Simulation summary

Ba2SiS4 (space group Pnma)
functional: r2SCAN+rVV10
electron mass (along b): 0.40 m_e
electron mass (along c): 0.89 m_e
electron mass (along a): 3.1 m_e

MnCm6Si2S14 (space group P3)
functional: r2SCAN meta-GGA
electron mass (in the ab plane): 2.3 m_e
electron mass (along c): 1.1 m_e

Na3Mg2FeO6 (space group C2/m)
functional: r2SCAN+U
electron mass (at 5° from [101]): 2.0 m_e
electron mass (along b): 4.7 m_e
electron mass (at 10° from [10−1]): 11 m_e

AuPaCl6 (space group P-1)
functional: r2SCAN+rVV10
electron mass (at 3° from [1−10]): 38 m_e

Ba5Sb4 (space group Cmce)
functional: r2SCAN+rVV10
electron mass (along c): 1.1 m_e
electron mass (along b): 1.5 m_e
electron mass (along a): 9.6 m_e

C5H3ClCuNS (space group P21/c)
functional: r2SCAN+rVV10
electron mass (at 13° from a): 2.7 m_e
electron mass (along b): 2.9 m_e
electron mass (at 13° from the normal to the ab plane): 13 m_e

RbNaPtP2 (space group Cmcm)
functional: r2SCAN meta-GGA
electron mass (along c): 0.087 m_e
electron mass (along b): 0.67 m_e
electron mass (along a): 0.69 m_e

Li2GeS3 (space group Cmc21)
functional: r2SCAN meta-GGA
electron mass (along c): 0.67 m_e
electron mass (along a): 0.83 m_e
electron mass (along b): 1.1 m_e